crystal; symmetry; theory; result
ZrMoCN; P31m; LDA; density of states within about 0.4 eV of the Fermi level 0.456 states/eV per atom
PtZnAu2; I4/mmm; PBEsol; "density of states within about 0.4 eV of the Fermi level 0.326 states/eV per atom; shear modulus (Hill average) 43.54 GPa; Young's modulus (Hill average) 120.5 GPa; highest zone-centre vibration of the computed cell 174.9 cm⁻¹; Poisson's ratio (Hill average) 0.384; longitudinal speed of sound in a polycrystal 3.660 km/s"